(2×1)-reconstructed Si(100) surface with each dimer capped by one NH2 and one H and all NH2 on the same side of the row, band of the N-C stretch of CH2 bonded to C and N (mixed with the N-C stretch of CH3 bonded to N; the higher in wavenumber of 2 such; 3 modes per cell) at the reacting site after the step N-H* + Hf(NEtMe)4 → N-Hf(NEtMe)3* + HNEtMe, computational cell 1.2 nm² in area / DFT (PBEsol) (remark: not checked against measurements; the product may have lower forms) / per-cell infrared absorption intensity for light polarized normal to the surface: 14 km/mol
Ru(0001) with no preadsorbed species, band of the antisymmetric deformation of CH3 bonded to three Ru (2 modes per cell) at the reacting site before the step Me* → CH2* + H* (earlier: Me is adsorbed alone), computational cell 1.0 nm² in area / DFT (PBEsol) (remark: not checked against measurements) / per-cell infrared absorption intensity for light polarized normal to the surface: 0.0 km/mol
hexagonal La2O3(0001) hydroxylated to 10.0 OH groups per nm², band of the O-H stretch of OH bonded to three La (the higher in wavenumber of 2 such; 3 modes per cell) at the reacting site before the step O-H* + MoO2Cl2 → O-MoO2Cl* + HCl, computational cell 1.2 nm² in area / DFT (PBEsol) (remark: not checked against measurements; one of several forms of this termination; rough, from few k-points) / IR intensity per cell summed over both in-plane directions: 0.3 km/mol
β-Si3N4(0001) covered with NH2 (6.0 nm⁻²) and NH (6.0 nm⁻²), band of the N-H stretch of hydrogen-bonded NH bonded to two Si (the lower in wavenumber of 2 such; one mode per cell) at the reacting site after the step N-H* + SiCl4 → N-SiCl3* + HCl, computational cell 1.5 nm² in area / rev-vdW-DF2 (remark: not checked against measurements; the product may have lower forms) / per-cell infrared absorption intensity for light polarized normal to the surface: 150 km/mol
amorphous SiO2 with 4.1 OH/nm², band of the antisymmetric Si-O stretch of OH bonded to Si (mixed with the bend of OH bonded to Si; Si-O stretch of OH bonded to Si; one mode per cell), computational cell 1.5 nm² in area / rev-vdW-DF2 (remark: not checked against measurements; one small patch, and a learned potential made the glass) / per-cell infrared absorption intensity for light polarized normal to the surface: 0.0 km/mol
amorphous InGaZnO4 with 6.9 OH per nm², band of the Al-O stretch of O bonded to Al and two Zn (mixed with the skeletal bend at Zn bonded to four O; one mode per cell) at the reacting site before the step O-AlCl2* + H2O → O-AlCl(OH)* + HCl (earlier: AlCl3 monomer binds at O-H and loses Cl as HCl), 1.2 nm² cell / DFT (PBEsol) (remark: not checked against measurements; one small patch, and a learned potential made the glass) / per-cell infrared absorption intensity for light polarized normal to the surface: 58 km/mol
adsorbate-free α-Al2O3(0001), band of the rock of CH3 bonded to Si (the higher in wavenumber of 2 such; 2 modes per cell) at the reacting site after the step SiMe2(NMe2)2 → SiMe2(NMe2)* + NMe2*, computational cell 1.4 nm² in area / r2SCAN+rVV10 (remark: not checked against measurements; other bonds also changed, which the equation doesn't show; the product may have lower forms) / per-cell infrared absorption intensity for light polarized normal to the surface: 75 km/mol
Mo(110) with no preadsorbed species, band of the torsion of CH3 bonded to three Mo (one mode per cell) at the reacting site after the step OMe* → O* + CH3* (earlier: OMe is adsorbed alone), computational cell 1.1 nm² in area / r2SCAN+rVV10 (remark: not checked against measurements; the product may have lower forms) / per-cell infrared absorption intensity for light polarized normal to the surface: 0.0 km/mol
(2×1)-reconstructed Ge(100) surface with each dimer capped by one OH and one H and all OH on the same side of the row, band of the bend of GeH bonded to three Ge (2 modes per cell) at the reacting site before the step O-H* + MoO2Cl2 → O-MoO2Cl* + HCl, computational cell 1.3 nm² in area / r2SCAN+rVV10 (remark: not checked against measurements) / per-cell infrared absorption intensity for light polarized normal to the surface: 0.4 km/mol
hydroxylated monoclinic HfO2(-111) slab carrying 2.3 bridging and 2.3 terminal OH groups per square nanometer, band of the Hf-O stretch of OH bonded to two Hf (the lower in wavenumber of 2 such; one mode per cell) at the reacting site before the step O-H* + O-HfCl3* → (O)2HfCl2* + HCl (earlier: HfCl4 binds at O-H and loses Cl as HCl), computational cell 1.3 nm² in area / r2SCAN+rVV10 (remark: not checked against measurements; less sure, as it couples to atoms that were held) / per-cell infrared absorption intensity for light polarized normal to the surface: 4.9 km/mol